We ran DFT-PBE on PrMn<sub>2</sub>Si<sub>2</sub> (space group I4/mmm) (remark: 4f moments left out) and found that its total magnetic moment per atom is 0.00 Bohr magnetons per atom.
When WO<sub>2</sub>I<sub>2</sub> (tungsten dioxydiiodide) (space group Imm2) is calculated with r²SCAN+rVV10, the mass density is 6.36 g cm⁻³, the decomposition energy ΔE<sub>d</sub> (compound minus competing phases) is -27 meV/atom and the crystal binding energy relative to isolated atoms is 4.75 eV atom⁻¹. Measurements on WO2I2 (monoclinic) find a density of 6.39 g/cm³ (298 K).